DFT results

DFT (r2SCAN) predicts that a Ga atom (with a share of the trapped electrons; neighbours O at 1.87, 1.91 and 1.98 Å; nearest metal Zn at 2.37 Å; 2.91 Å from the defect) at interstitial H (charge -1; as a hydroxyl; nearest metals Zn at 2.3 Å, Zn at 2.4 Å, Zn at 2.4 Å, Zn at 2.7 Å and Ga at 2.9 Å) in non-crystalline Ga-Zn oxide of metal composition Ga:Zn = 1:2 (remark: not checked against measurements; a learned potential made the glass; it may ionize in a larger cell; metals trap two of the electrons, and in HSE06 such forms are almost never as stable as charge +1; includes a lasting rearrangement of the glass; without the cell's charged background, about 0.2 eV higher per unit of positive charge; with the core hole its sign may differ) has a ΔE_B(Ga 1s, initial state) with respect to the pristine-film Ga average of -0.29 eV and a Ga 1s binding energy shift in the initial-state approximation, relative to the same atom without the defect of -0.57 eV.